Formula	Symmetry	Case	Method	Remark	Result
Nb5Ga13	Cmmm	r2SCAN structure, axes c < a < b	PBEsol + Boltzmann transport with a constant mean free path	not checked against measurements	transverse orbital magnetoresistance Δρ/ρ at Bλ = 100 T nm (averaged over three axes) 3.9 %; transverse orbital magnetoresistance Δρ/ρ at Bλ = 1000 T nm (averaged over three axes) 96 %; orbital contribution to the longitudinal magnetoresistance at Bλ = 100 T nm, averaged over x, y and z 1.2 %; orbital contribution to the longitudinal magnetoresistance at Bλ = 1000 T nm, averaged over x, y and z 17 %
hydroxylated α-Al2O3(0001) surface (15.3 bridging OH nm⁻²)	-	reaction O-SiMe2(NMe2)* + H2O → O-SiMe2(OH)* + HNMe2 (co-reactant's ligand exchange; following O-H* + SiMe2(NMe2)2 → O-SiMe2(NMe2)* + HNMe2; the grafted Si is bonded to one O of the surface), lateral cell area of 1.37 nm²	transition-state theory on HSE06-D3(BJ)//r2SCAN+rVV10	r2SCAN+rVV10 missed its lab check on barriers	log10(k/s⁻¹) from the adsorbed state at 300 °C -3.8; log10(k/s⁻¹) from the adsorbed state at 400 °C -1.5
indium gallium oxide (amorphous, 1 In per 5 Ga)	-	O atom (neighbours Ga at 1.82 Å (which has 4 O), Ga at 2.04 Å (4 O), Ga at 2.05 Å (4 O); 1.6 Å from the defect) at an O vacancy (charge +1; the missing O was bonded to 3 Ga; nearest metals Ga at 1.5 Å, Ga at 1.9 Å, Ga at 2.1 Å, Ga at 3.2 Å and Ga at 3.5 Å)	LAK on r2SCAN geometries	a learned potential made the glass; this form is never the stable one in HSE06	local s spin magnetization inside the PAW sphere 0.015 electrons; p-projected spin density integrated over the atomic PAW sphere 0.081 electrons
bare Mo(110)	-	reaction MoO2Cl2 → MoO2Cl* + Cl* at a full inhibitor layer of HCOOH (bound by HCOOH → CHO2* + ½ H2; 7.2 per nm²), less one molecule per cell,, 1.54 nm² cell	rev-vdW-DF2//r2SCAN+rVV10	not checked against measurements	energy of the transition state with respect to the separated reactants -0.98 eV; transition-state energy relative to the adsorbed state 0.73 eV; E(adsorbed products) − E(separated reactants) -1.00 eV
reaction TiF* + H* → Ti* + HF* on Al-terminated γ-TiAl(110)	-	-	harmonic transition-state theory on r2SCAN+rVV10//rev-vdW-DF2	the same calculation in rev-vdW-DF2 missed its lab check on barriers; the energy of spin polarization is rev-vdW-DF2's; the saddle is only one stage's, and another may be higher; DFT didn't follow the whole path; the slab's lower magnetic state isn't used	base-10 logarithm of the per-site forward rate constant in s⁻¹ at 200 °C and unit coverages -16.0; base-10 logarithm of the per-site forward rate constant in s⁻¹ at 300 °C and unit coverages -10.9; base-10 logarithm of the per-site forward rate constant in s⁻¹ at 400 °C and unit coverages -7.3; common logarithm of the rate constant of the back reaction in s⁻¹ per site, at 300 °C and unit coverages 12.3
(0001)-oriented 4H-SiC bearing a single OH on every first-layer Si, following ligand exchange of OH for Cl at an areal density of 1.0 × 10¹⁴ cm⁻²	-	reaction OH(surface) + HCl(g) → Cl(surface) + H2O(g), A = 0.98 nm² per surface cell	(RPA+rSE)@PBEsol//r2SCAN+rVV10	r2SCAN+rVV10 missed its lab check on metals; on the hexagonally stacked one of this polytype's two terraces; the starting surface has a lower form	integral reaction energy at this coverage, averaged from zero coverage 0.41 eV
loss of one Cl atom from adsorbed RhCl(CO)2 to the Rh(111) surface, leaving Rh(CO)2* and Cl*, at a hydrogen precoverage of 11.9 atoms per nm²	-	lateral cell area: 1.01 nm²	harmonic transition-state theory on r2SCAN+rVV10//rev-vdW-DF2	the same calculation in rev-vdW-DF2 missed its lab check on clean surfaces' barriers; the slab's lower magnetic state isn't used; may be too fast, as any rise to the separated fragments isn't counted	log10 kf(200 °C) in s⁻¹ 9.2; log10 kf(300 °C) in s⁻¹ 9.9; log10 kf(400 °C) in s⁻¹ 10.4; log10 of the reactive sticking coefficient at 300 °C, neglecting site blocking by the layer 0.0
β-silicon nitride	P6_3/m	P_Si–V_N center, ground-state configuration in each charge state	HSE06	not checked against measurements	ε(0/+2) − Ev 1.75 eV; pressure coefficient of ε(+2/0) − EV -6 meV/GPa; ∂(E_CBM − ε(+2/0))/∂P 20 meV/GPa
adlayer of SiCl on the Si termination of Mo3Si(110)	-	lateral cell area: 1.35 nm²	rev-vdW-DF2	at best metastable in rev-vdW-DF2; lies above a mixture of thinner and denser layers in rev-vdW-DF2	work function at an adsorbate density of 10.3 nm⁻² 5.37 eV; q_Bader per adsorbate (average, 10.3 nm⁻²) -0.06 e; work function at an adsorbate density of 11.1 nm⁻² 5.61 eV; q_Bader per adsorbate (average, 11.1 nm⁻²) -0.04 e
Al2SiO5 in the amorphous state	-	one H2 molecule, at the bottleneck of one simulation cell, within a ring of 4 Al, 4 Si and 8 O, centered 1.62 Å from the nearest atom of the unperturbed glass, shortest contact H···O 1.94 Å	r2SCAN on r2SCAN+rVV10 geometries	not checked against measurements; a learned potential made the glass	ETS − E_gas for permeation (TS: highest point of the easiest path through the glass, gas: free-gas reference state) 1.38 eV; migration barrier from the lowest-energy site to the highest saddle point on the most favorable path through the glass 1.40 eV
gas-phase dissociation ZrCp2Me⁺ → ZrCpMe⁺ + Cp	-	-	ωB97M-V//ωB97X-D3(BJ)	not checked against measurements	energy change on dissociation at 0 K 4.77 eV
c-indium oxide	-	Al_In–C_O center, charge +2, C1 symmetry, local vibrational mode: the 3rd highest of 7	r2SCAN	its lab check passed, but had no case like this; the structure may be metastable in r2SCAN	ω_harm 814 cm^-1; harmonic frequency with ¹³C substituted for ¹²C at the defect C atom 808 cm^-1
clean tungsten (110) surface	-	MoCl5 adsorbed on a full inhibitor layer of p-toluidine (bound by toluidine → C7H8N* + ½ H2; 2.0 per nm²), less one molecule per cell,, slab cell with a surface area of 1.48 nm²	rev-vdW-DF2//r2SCAN+rVV10	not checked against measurements	molecular adsorption energy (negative if bound) -7.07 eV
adlayer of RuCp on Al-terminated RuAl(100)	-	lateral cell area: 1.61 nm²	RPBE//rev-vdW-DF2	not checked against measurements; a forced packing, past saturation	mean energy of formation per adsorbate from Ru(s), CH4(g) and H2(g) at 5.0 per nm² 7.34 eV
the gas-phase ion-pair formation e⁻ + Hf(SH)3 → Hf(SH)2⁺ + SH⁻ + e⁻	-	-	CCSD(T)//ωB97X-D3(BJ)	not checked against measurements	thermochemical threshold at 0 K 8.80 eV
Si(100)-(2×1), with one Cl on each dimer atom	-	C atom (in C8H24N4Zr; bonded to 3 H and N; one of 8 alike) of reacted Zr(NMe2)4 (split into C6H18ClN3Zr (with Cl from the slab, with no bond to the surface) and C2H6N (on Si)), coverage 0.85 per nm²	r2SCAN on r2SCAN+rVV10 geometries	other products may be lower	ground-state Bader charge of C 0.44 e; atoms-in-molecules (AIM) charge on C with the core vacancy present and its charge counted -0.75 e; screening electrons gained by the adsorbate with the core hole (Bader count, which overstates charge transfer) 0.13; difference between the highest and lowest initial-state C 1s shifts of like atoms 0.58 eV